Calculated properties

Calculations on substitutional Al (Ir site) at the 1/2⟨110⟩ dislocation of 60° character in iridium (Fm-3m, #225) (slip vector 1/2⟨110⟩ on (111), line sense along ⟨110⟩, one defect per 8.1 Å of dislocation length) with GGA-PBEsol yield a shortest interatomic distance to Al at the core of 2.6 Å, a Löwdin charge on Al at the dislocation core of -0.52 e, a distance of the lowest-energy site from the dislocation core centre of 4.2 Å and a Voronoi excess volume of its most favourable core site before segregation of 8.2 %.
Calculations on the reaction SiI2OH* → SiIOH* + I* on Si-terminated tetragonal WSi2(112) with rev-vdW-DF2 (remark: the saddle has no imaginary mode on a rigid slab) yield a breaking Si-I bond distance at the TS of 3.15 Å, a net charge on the adsorbate at the saddle point (Bader partitioning) of -0.36 e and a ZPE correction to E_a,fwd of 0.00 eV.
Calculations on the reaction O-H* + HfCp2Cl2 → O-Hf(C5H5)Cl2* + CpH (HfCp2Cl2 = dichlorobis(cyclopentadienyl)hafnium) at a full inhibitor layer of bis(dimethylamino)dimethylsilane (bound by SiMe2(NMe2)2 + H* → SiC4H12N* + C2H7N; 1.7 per nm²) on amorphous HfO2 with 6.7 OH per nm² (1.19 nm² cell) with optB88-vdW//r²SCAN+rVV10 (remark: not checked against measurements; includes a rearrangement of the surface; one patch of a glass that a learned potential made) yield a ΔE, separated reactants → adsorbed products of -0.97 eV and a reaction energy including product desorption, relative to the separated reactants of -0.30 eV.
Calculations on an O atom (bonded to 2 In and 1 Ga; to 2 In, 1 Ga and 1 Zn without the defect; 2.14 Å from the defect) at an O vacancy holding two H (charge +2; as one H on metal and a hydroxyl; the missing O was bonded to 3 Zn; nearest metals Zn at 1.8 Å, Zn at 2.2 Å, Zn at 2.5 Å, Zn at 3.2 Å and In at 3.7 Å) in melt-quenched amorphous InGaZnO4 (quench rate 270 K/ps) with HSE06 on r²SCAN geometries (remark: such values missed their lab check; a learned potential made the glass) yield a ¹⁷O C_Q of 3.65 MHz.
Calculations on a 2-atom Rh cluster on Si(111), with one CH3 on each top Si atom (lowest form found, unreacted with the surface) with r²SCAN+rVV10 (remark: this method missed its lab check; may include a change of the surface itself; an atom lies within the surface; includes the cost of raising sunken adatoms to the surface; rests on an intact structure that is metastable against reacting with the surface) yield an energy gain per atom on clustering of isolated adatoms (positive if clustering is favorable) of -2.53 eV and a binding energy of one atom to the rest of the adsorbed cluster, relative to an isolated adatom (positive if bound) of -5.06 eV.
Calculations on the gas-phase dissociative ionization e⁻ + WF3 → WF2⁺ + F + 2 e⁻ with PBE0-D3(BJ)//ωB97X-D3(BJ) (remark: not checked against measurements; a ground state's spin is unsure) yield an E_th (thermochemical, 0 K) of 13.78 eV.
With RPBE//r²SCAN+rVV10, we obtain for the reaction Ti* + 2 BF3(g) → [2 B in Ti's place, with 2 F adsorbed]* + TiF4(g) at a top Ti atom (originally bonded to 5 O) on bare anatase TiO2(101) (1.55 nm² cell) (remark: not checked against measurements) a reaction energy of the conversion of -0.43 eV.
Calculations on the recoil ejection of F from the surface of fluorinated α-Al2O3(0001), with 15.3 bridging F per nm² (outermost F atom with 2 F-Al bonds to the surface, 9.357 eV recoil along the outward surface normal, 1.37 nm² cell, 0 K, single trajectory) with r²SCAN molecular dynamics yield a F_restoring on F at t = 63.84 fs of 0.37 eV/Å.
With CCSD(T)//ωB97X-D3(BJ), we obtain for the gas-phase ion-pair formation e⁻ + RhMeCl2 → RhCl2⁻ + CH3⁺ + e⁻ (remark: not checked against measurements; a ground state's spin is unsure) an E_th (thermochemical, 0 K) of 8.48 eV.
With r2SCAN meta-GGA, we obtain for Zn on Si's site in TiSi2 (Fddd) (with a the shortest axis and c the longest) a point-defect relaxation volume from a 192-site supercell calculation of 3.9 Å3, a minimum interatomic distance between the defect atom and Si of 2.53 Å and a Q_Bader(Zn), defect atom of -0.19 e.
Calculations on an O atom (bonded to 3 In and 1 Zn at 1.99 to 2.28 Å) (the lower in coupling of 2 such) in amorphous InGaZnO_x (In/Ga/Zn molar ratio 10/1/1) (defect-free, melt-quenched sample 2) with LAK on r²SCAN geometries (remark: such values missed their lab check; a learned potential made the glass) yield a ¹⁷O C_Q of -1.21 MHz.
Calculations on the gas-phase dissociative ionization e⁻ + PO2(OH) → PO(OH) + O⁺ + 2 e⁻ with ωB97M-V//ωB97X-D3(BJ) (remark: not checked against measurements) yield an E_th (thermochemical, 0 K) of 18.64 eV.